{"compound": "Cd4TeSe3", "space_group": "Pmm2", "method": "r2SCAN+rVV10", "bulk elastic modulus [GPa]": 51}
{"compound": "La2MgIr4As3", "space_group": "#115", "method": "r2SCAN meta-GGA", "average Bader volume of La [Å^3]": 20.1, "average Bader volume of Mg [Å^3]": 5.6, "average Bader volume of Ir [Å^3]": 22.5, "average Bader volume of As [Å^3]": 17.4}
{"compound": "Ti6C5F", "space_group": "#12", "method": "r2SCAN meta-GGA", "plasma frequency ω_p [eV]": 3.95, "square root of the mean-square Fermi velocity [×10⁵ m/s]": 4.42, "electrical resistivity times electron MFP [×10⁻¹⁶ Ω m²]": 14.3, "lowest free-carrier plasma energy [eV]": 3.69, "maximum Drude plasma frequency [eV]": 4.30, "ρλ along the most favorable axis [×10⁻¹⁶ Ω m²]": 12.7}
{"compound": "Bi2In3S7", "space_group": "#36", "method": "r2SCAN+rVV10", "Bi 6s PDOS at E_F (states/eV/Bi atom)": 0.005, "Bi 6p PDOS at E_F (states/eV/Bi atom)": 0.22, "In 5s PDOS at E_F (states/eV/In atom)": 0.41, "In 5p PDOS at E_F (states/eV/In atom)": 0.086, "S 3p PDOS at E_F (states/eV/S atom)": 0.17}
{"compound": "Ni2RuPtAl4", "space_group": "#166", "method": "r2SCAN meta-GGA", "modulus of the ruthenium nuclear quadrupole coupling e²Qq/h [MHz]": 48.5, "highest pure quadrupole resonance frequency of ruthenium [MHz]": 14.6}
{"compound": "sodium magnesium orthophosphate (NaMgPO4)", "space_group": "#62", "method": "r2SCAN meta-GGA", "electron DOS effective mass [m_e]": 0.48, "effective density of states in the conduction band at 300 K [cm⁻³]": 8.4e+18, "energy separation to the next conduction band [eV]": 1.43, "m_h* [m_e]": 7.1, "m*_DOS,h [m_e]": 18, "effective density of states in the valence band at 300 K [cm⁻³]": 1.9e+21}
{"compound": "Cs2BeCrSe4", "space_group": "#70", "method": "r2SCAN+rVV10", "magnetic moment at the Cr site [μ_B]": 2.03, "magnetic moment at the Se site [μ_B]": -0.04}
{"compound": "LaAuGa2", "space_group": "#63", "method": "r2SCAN meta-GGA", "average volume per atom [Å³/atom]": 22.1}
{"compound": "IrNb9S20", "space_group": "P-1", "method": "r2SCAN+rVV10", "average QTAIM charge of Ir [e]": 0.51, "average QTAIM charge of Nb [e]": 1.82, "average QTAIM charge of S [e]": -0.85}
{"compound": "BaErFe4O7", "space_group": "#5", "method": "r2SCAN meta-GGA", "Curie-Weiss temperature Θ_CW (4f moments not included) [K]": -138}
{"compound": "Ca2MnTe3", "space_group": "#63", "method": "r2SCAN+rVV10", "shear modulus [GPa]": 12.0, "Young's modulus E [GPa]": 31.8, "ν": 0.33, "density [g cm⁻³]": 4.69, "modulus of hydrostatic compression [GPa]": 30.2, "elastic anisotropy (universal index)": 7.7}
{"compound": "ZnGaCr4S8", "space_group": "F-43m", "method": "r2SCAN meta-GGA", "remark": "metallic, and in good metals electrons carry most of the heat", "electronic contribution to the thermal conductivity (WF law, PBEsol, 300 K) [W/m·K]": 11, "Pugh's ratio B/G": 1.98, "v_l [km/s]": 6.04, "sound velocity v_T (shear mode) [km/s]": 3.32, "Debye velocity [km/s]": 3.70, "Debye temperature T_D [K]": 420, "amorphous limit of the lattice thermal conductivity [W/m·K]": 1.0}